* (001)Si/SiO2 structure, Si atom (bonded to 4 O at 1.61 to 1.63 Å; 3.0 Å from the defect's centre; 5.3 Å into the amorphous SiO2 from the interface) at a Si dangling bond (backed by three O) (charge 0; spin moment 1 μB; 3.1 Å into the amorphous SiO2 from the interface) in a stack: HSE06 (remark: one small model of the interface) ground-state intrinsic atomic orbital (IAO) charge on the silicon atom 1.84 e
* SiO2 (nitrided) on SiC (4H polytype, polar planes), Si atom (bonded to 1 H at 1.48 Å and 3 C at 1.89 to 1.90 Å; 0.7 Å into the 4H-SiC from the interface at the Si face (0001) of 4H-SiC) in a stack: HSE06 (remark: one small model of the interface) ground-state intrinsic atomic orbital (IAO) charge on the silicon atom 0.90 e